free-standing rutile (P42/mnm) TiO<sub>2</sub>(100) slab with 3 cation layers, adsorbate-free
functional: one-shot HSE06 on r2SCAN+rVV10 orbitals and geometries
remark: not checked against measurements; the k-mesh can miss a band edge
ionisation potential averaged over the two faces: 8.82 eV

gaseous Te(CF3), name: (trifluoromethyl)tellurium
functional: ωB97M-V//ωB97X-D3(BJ)
remark: not checked against measurements
IE_v: 9.42 eV
adiabatic IE: 9.27 eV
VEA: 2.48 eV
EA (adiabatic): 2.60 eV
vertical detachment energy of the anion: 2.70 eV

initially bare β-Si3N4(10-10), after replacing 1.5 N per nm² by 3 F each, 1.32 nm² cell
functional: r2SCAN+rVV10
remark: a rebuilt layer, which a real surface needn't reach; from a provisional projection
mean ICOHP for F-Si pairs where the added F binds to 1 Si: -9.03 eV
mean ICOBI per F–Si bond, added F with 1 Si neighbors: 0.68

surface dissociation step C<sub>2</sub>H<sub>6</sub>(ad) → 2 CH<sub>3</sub>(ad) on TiN(100), N/Ti termination
functional: RPBE//rev-vdW-DF2
remark: not checked against measurements
reaction energy for separately adsorbed reactants and products: 0.83 eV

H2S adsorbed on bare amorphous Al2O3, coverage 0.90 per nm², reacted: split into SH (on Al) and H (on O), 1 S-H bond opened
functional: r2SCAN+rVV10
remark: not checked against measurements; one small patch, and a learned potential made the glass; other products may be lower
adsorption energy with surface reaction, referenced to the gas-phase molecule (exothermic negative): -1.78 eV

C (Fd-3m), Cu on C's site, charge 0, spin 3/2, about Td symmetry, nucleus: C with 4 C at 1.50 to 1.55 Å, 2.56 Å from the atom with the most spin, mean of 12 alike
functional: PBEsol on HSE06 geometries
¹³C Fermi contact term a: -2.03 MHz
axial component b of the carbon-13 hyperfine tensor (A∥ = a + 2b): 0.94 MHz
atomic spin population (Voronoi partitioning): 0.017 electrons

polar orthorhombic (Pca21) Hf0.5Zr0.5O2 with Si on 6.25% of the cation sites, (111) film at 0% biaxial strain, one quasi-random Hf15Zr15Si2O64 cell, lowest unconstrained path found for polarization reversal in 32 formula units
functional: r2SCAN+rVV10
remark: not checked against measurements; may be too low
activation barrier for ferroelectric switching: 4.2 meV per formula unit

amorphous form of InGaZnO<sub>4</sub>, O atom (bonded to 2 In, 1 Ga and 1 Zn; 2.50 Å from the defect) at an O vacancy holding one H (charge -1; as H on metal; the missing O was bonded to 2 In, 1 Ga and 1 Zn; nearest metals In at 2.1 Å, Ga at 2.1 Å, Zn at 2.2 Å, In at 2.3 Å and Zn at 3.3 Å)
functional: DFT-r2SCAN
remark: such values missed their lab check; a learned potential made the glass; it may ionize in a larger cell; metals trap two of the electrons, and in HSE06 such forms are almost never as stable as charge +1; the sign means little, as η is near 1
¹⁷O quadrupole coupling C_Q (eQV_zz/h): 1.51 MHz
EFG asymmetry parameter η: 0.98

the gas-phase reaction Ir(MeCp)(C2H4)2 + NH3 → Ir(NH2)(C2H4)2 + MeCpH
functional: PBE0-D3(BJ)
imaginary frequency of the transition state (absolute value): 558 cm-1
internuclear distance of the partially broken N-H bond in the activated complex: 1.562 Å
internuclear distance of the partially broken Ir-C bond in the activated complex: 3.231 Å
C-H distance of the forming bond at the TS: 1.211 Å
Ir-N distance of the forming bond at the TS: 2.032 Å

boron-doped wurtzite Ga<sub>0.75</sub>Sc<sub>0.25</sub>N (2.08% of cation sites), 0 GPa, Ga<sub>35</sub>Sc<sub>12</sub>BN<sub>48</sub> quasirandom supercell, single configuration
functional: DFT-r2SCAN
remark: not checked against measurements
square of the thickness-mode electromechanical coupling factor k<sub>t</sub>: 6.3 %

baddeleyite (zirconium oxide), V<sub>O</sub>–Cl<sub>O</sub>, lowest formation energy configuration for each q
functional: DFT-r2SCAN
remark: its two charges lie on unlike sites or axes; not checked against measurements
(+/2+) thermodynamic transition level above the valence band edge: 3.47 eV
dε(+2/+1)/dP, referenced to the VBM: 67 meV/GPa
pressure coefficient of E<sub>C</sub> − ε(+2/+1): -66 meV/GPa

amorphous In-Ga-Zn oxide (In:Ga:Zn = 10:1:1), nearest metal to an H on metal at an O vacancy holding one H (charge +1)
functional: DFT-r2SCAN
remark: such values missed their lab check, which had only other elements; a learned potential made the glass
mean magnitude of the ¹¹⁵In quadrupolar coupling constant C_Q over 11 sites where that atom is In: 171 MHz
smallest ¹¹⁵In NMR quadrupolar coupling magnitude C_Q among 11 sites where the atom in question is indium: 64 MHz
maximum magnitude of the ¹¹⁵In quadrupolar coupling constant C_Q over 11 In sites: 321 MHz
1σ dispersion in the magnitude of C_Q (e²qQ/h) for ¹¹⁵In over 11 indium sites: 82 MHz
size of the quadrupole coupling C_Q of ¹¹⁵In (mean over the 7 sites where it's bonded to 4 O and 1 H): 193 MHz
size of the quadrupole coupling C_Q of ¹¹⁵In (mean over the 3 sites where it's bonded to 5 O and 1 H): 153 MHz

Ni (nickel) (Fm-3m, no. 225), He<sub>i</sub>, ferromagnetic, most stable site, He next to 4 Ni, He taken from He gas
functional: PBEsol on rescaled RPBE geometries
remark: not checked against measurements
solution energy E<sub>sol</sub> excluding zero-point energy: 4.60 eV
energy of solution E<sub>sol</sub> corrected for zero-point vibrations using RPBE frequencies: 4.67 eV

reaction Rh(CH2CHCHCH2)(Cp)* + H* → Rh(CH2CHCHCH2)* + CpH* on Rh(111)
functional: r2SCAN+rVV10//rev-vdW-DF2
remark: this method puts whole depositions too far uphill; the slab's lower magnetic state isn't used
reaction energy for separately adsorbed reactants and products: 0.03 eV

bare W(100), one impact of a neutral 15 eV He atom, incident along the normal, on a line that passes 1.29 Å from W at the top and 1.64 Å from W at the top, slab at 0 K, depths below the host's highest atom, negative above it
functional: r2SCAN molecular dynamics
remark: one trajectory, not a mean
depth of the projectile at t = 17.3 fs: 0.46 Å
depth of the projectile at t = 23.1 fs: 0.46 Å
depth of the projectile at t = 32.9 fs: 0.10 Å
depth of the projectile at t = 42 fs: -0.58 Å
depth of the projectile at t = 51 fs: -2.02 Å
depth of the projectile at t = 59.3 fs: -3.55 Å

the gas-phase reaction TaMe5 + H2S → TaMe4(SH) + CH4
functional: transition-state theory on CCSD(T)//PBE0-D3(BJ)
remark: not checked against measurements; the barrier from the reactants' complex may be much higher
common logarithm of the pseudo-unimolecular rate constant in s⁻¹ at 200 °C with the co-reactant at 100 Pa: -1.2
common logarithm of the pseudo-unimolecular rate constant in s⁻¹ at 300 °C with the co-reactant at 100 Pa: -0.6
common logarithm of the pseudo-unimolecular rate constant in s⁻¹ at 400 °C with the co-reactant at 100 Pa: -0.2